The reaction Zr* + 4 F* + 3 HNMe2(g) → Zr vacancy + ZrF(NMe2)3(g) + 3 HF(g) at a top Zr atom (originally bonded to 6 F) on β-ZrF4 (-111) surface (1.80 nm² slab cell) was studied in ωB97M-V//r²SCAN+rVV10 (remark: r2SCAN+rVV10 missed its lab check on which materials etch), where its total reaction energy per atom removed equals 6.32 eV.
Within rev-vdW-DF2//r²SCAN+rVV10, the etch reaction PdCl2(s) + HI(g) → PdClI(g) + HCl(g) of bulk solid phase of PdCl2 [Pnnm] (remark: only r2SCAN+rVV10 has a lab check's verdict; another spin state is close in energy) is found to have a total reaction energy per atom removed of 2.09 eV.
Within ωB97M-V//r²SCAN+rVV10, the reaction Hf* + 4 Cl* + 3 Hacnac(g) → Hf vacancy + HfCl(acnac)3(g) + 3 HCl(g) (acnac = 4-iminopent-2-en-2-olate) at a top Hf atom (originally bonded to 4 O and 3 Cl) on chlorinated m-HfO2(-111) with 9.2 Cl/nm² (1.31 nm² slab cell) (remark: r2SCAN+rVV10 missed its lab check on which materials etch; includes the strain of a crowded layer; may include a rearrangement of the surface) is found to have a total reaction energy per atom removed of 1.12 eV.
Within r²SCAN+rVV10, the etch reaction SrF2(s) + 2 Hacnac(g) → Sr(acnac)2(g) + 2 HF(g) (acnac = 4-iminopent-2-en-2-olate) of bulk solid phase of SrF2 [Fm-3m] is found to have a total reaction energy per atom removed of 4.58 eV.
Within r²SCAN+rVV10, the reaction Ga* + 3 F* + 3 Hdmae(g) → Ga vacancy + Ga(dmae)3(g) + 3 HF(g) (dmae = 2-dimethylaminoethoxide) at a top Ga atom (originally bonded to 5 F) on fivefold-coordinated site on GaF3(01-12) (2.01 nm² slab cell) (remark: this method missed its lab check on which materials etch) is found to have a total reaction energy per atom removed of 3.97 eV.
Within rev-vdW-DF2//r²SCAN+rVV10, the reaction Zr* + 4 F* + 3 Hhfac(g) → Zr vacancy + ZrF(hfac)3(g) + 3 HF(g) at a top Zr atom (originally bonded to 6 F) on non-crystalline ZrF4 (1.39 nm² slab cell) (remark: r2SCAN+rVV10 missed its lab check on which materials etch; one site of one small amorphous model) is found to have a total reaction energy per atom removed of 2.20 eV.
Within ωB97M-V//r²SCAN+rVV10, the reaction Cd* + 2 F* + 2 SiI4(g) → Cd vacancy + CdI2(g) + 2 SiFI3(g) at a top Cd atom (originally bonded to 7 F) on CdF2 (111) surface (1.50 nm² slab cell) (remark: r2SCAN+rVV10 missed its lab check on which materials etch) is found to have a total reaction energy per atom removed of 0.99 eV.
Within rev-vdW-DF2//r²SCAN+rVV10, the etch reaction ScF3(s) + Hdmae(g) → ScF2(dmae)(g) + HF(g) (dmae = 2-dimethylaminoethoxide) of bulk solid phase of ScF3 [Pm-3m] (remark: only r2SCAN+rVV10 has a lab check's verdict) is found to have a total reaction energy per atom removed of 2.83 eV.
Within RPBE//r²SCAN+rVV10, the reaction Mg* + 2 F* + 2 NMe3(g) → Mg vacancy + MgF2(NMe3)2(g) at a top Mg atom (originally bonded to 5 F) on MgF2 (110) surface (1.58 nm² slab cell) (remark: not checked against measurements) is found to have a total reaction energy per atom removed of 2.72 eV.
Within r²SCAN+rVV10, the etch reaction MgO(s) + 2 HCl(g) + 2 NMe3(g) → MgCl2(NMe3)2(g) + H2O(g) of bulk solid phase of MgO [Fm-3m] is found to have a total reaction energy per atom removed of -1.17 eV.
The reaction In* + 3 F* + 3 SiI4(g) → In vacancy + InI3(g) + 3 SiFI3(g) at a top In atom (originally bonded to 3 O and 3 F) on fluorinated (111) facet of bixbyite In2O3 carrying 3.4 F per square nanometre (1.78 nm² slab cell) was studied in r²SCAN+rVV10 (remark: this method missed its lab check on which materials etch), where its total reaction energy per atom removed equals 2.04 eV.
Within rev-vdW-DF2//r²SCAN+rVV10, the etch reaction CuBr(s) + 2 CO(g) → CuBr(CO)2(g) of bulk solid phase of CuBr [F-43m] (remark: only r2SCAN+rVV10 has a lab check's verdict) is found to have a total reaction energy per atom removed of -0.31 eV.
The reaction In* + 3 F* + NMe3(g) → In vacancy + InF3(NMe3)(g) at a top In atom (originally bonded to 6 F) on InF3 (01-12) surface (1.17 nm² slab cell) was studied in RPBE//r²SCAN+rVV10 (remark: not checked against measurements), where its total reaction energy per atom removed equals 2.14 eV.
Within rev-vdW-DF2//r²SCAN+rVV10, the etch reaction PbF2(s) + NH3(g) → PbF2(NH3)(g) of bulk PbF2 [Fm-3m] (remark: only r2SCAN+rVV10 has a lab check's verdict) is found to have a total reaction energy per atom removed of 1.41 eV.
Within r²SCAN+rVV10, the reaction Zn* + 2 F* + 2 Hacnac(g) → Zn vacancy + Zn(acnac)2(g) + 2 HF(g) (acnac = 4-iminopent-2-en-2-olate) at a top Zn atom (originally bonded to 4 F and 1 O) on fluorinated wurtzite ZnO(10-10), with 11.9 F per nm² (1.34 nm² cell) (remark: this method missed its lab check on which materials etch; the surface is metastable, as it has a lower form) is found to have a total reaction energy per atom removed of 1.79 eV.
The reaction La* + 3 Cl* + 2 HNMe2(g) → La vacancy + LaCl(NMe2)2(g) + 2 HCl(g) at a top La atom (originally bonded to 8 Cl) on LaCl3 (10-10) surface (1.96 nm² slab cell) was studied in RPBE//r²SCAN+rVV10 (remark: r2SCAN+rVV10 missed its lab check on which materials etch), where its total reaction energy per atom removed equals 4.95 eV.